vdW-DF-C09 predicts that ordered Sn0.5Ge0.5S0.5Te0.5 (R3m) (remark: doubtful: it includes the strain energy of another functional's geometry) has a formation energy of -0.38 eV/atom.
PET-OMAD-S (machine-learned potential) predicts that K2TlGaSe6 (Cm) has a formation energy of -0.47 eV/atom.
DFT (PBEsol) gives Ag5Si (P-62m) a formation energy of 0.07 eV/atom.
rev-vdW-DF2 predicts that Cu3GeS4 (I-42m) has a formation energy of -0.44 eV/atom.
r2SCAN meta-GGA predicts that La3S4Y (Cmmm) has a formation energy of -2.41 eV/atom.
r²SCAN+rVV10 predicts that MoGaOCl4 (C2) (remark: doubtful: it includes the strain energy of another functional's geometry) has a formation energy of -1.28 eV/atom.
DFT (PBEsol) gives β-CCuNS (P63mc) a formation energy of 0.14 eV/atom.
optPBE-vdW predicts that Ag2KPSe4 (I-42m) has a formation energy of -0.39 eV/atom.